Computed values

When Li on Ga's site next to S on N's site in wurtzite GaN [P63mc] (charge 0, spin 1/2, about Cs symmetry, nucleus: Ga with 4 N at 1.93 to 1.94 Å, 1.94 Å from the atom with the most spin, mean of 2 alike) is calculated with DD-PBE0 on HSE06 geometries, the ⁶⁹Ga quadrupole coupling constant is 11.2 MHz and the atomic spin population (Voronoi partitioning) is -0.006 electrons. We ran DD-PBE0 on HSE06 geometries on a pair made of a Sn-for-Ga substitution and a vacant Ga site ($\mathrm{Sn_{Ga}}$–$\mathrm{Va_{Ga}}$) in beta-gallium oxide (charge 0, spin 1, on the Ga site with 4 O at a mean 1.84 Å and the Ga site with 4 O at a mean 1.84 Å, about C2h symmetry, nucleus: Ga with 6 O at 1.92 to 2.08 Å, 1.98 Å from the atom with the most spin, mean of 4 alike) and found that its ⁶⁹Ga quadrupole coupling constant is 12.5 MHz and its atomic spin population (Voronoi partitioning) is -0.006 electrons.